DFT results

formula & symmetry & case & method & remark & result \\
\hline
Cs2Mn3Te4 & Ibam & - & r2SCAN+rVV10 & not the ground state & calculated largest spacing between adjacent energy levels near the Fermi level 1.137 eV; calculated gap between the highest occupied and lowest unoccupied levels 1.137 eV \\
monoclinic Cd$_2$HgSeTe$_2$ & C2, #5 & Sb incorporated on the Te sublattice ($\mathrm{Sb_{Te}}$), 1 in every 8 substituted & HSE & - & calculated largest spacing between adjacent energy levels near the Fermi level 0.604 eV; calculated gap between the highest occupied and lowest unoccupied levels 0.000 eV \\
monoclinic Ca$_2$FeSbO$_6$ & P2$_1$/c, #14 & neutral vacancy on the Ca sublattice ($\mathrm{V_{Ca}}$), 40-atom host supercell & HSE & not the ground state & calculated largest spacing between adjacent energy levels near the Fermi level 1.173 eV; calculated gap between the highest occupied and lowest unoccupied levels 1.173 eV; total spin magnetic moment of the cell 18 Bohr magnetons; maximum spin magnetic moment on a single atom 4.159 Bohr magnetons \\
Sn3Ge5Se2Te6 & Cm & I substituting for Te (site 1 of 6), 1 in 18 & HSE & - & calculated largest spacing between adjacent energy levels near the Fermi level 0.558 eV; calculated gap between the highest occupied and lowest unoccupied levels 0.000 eV \\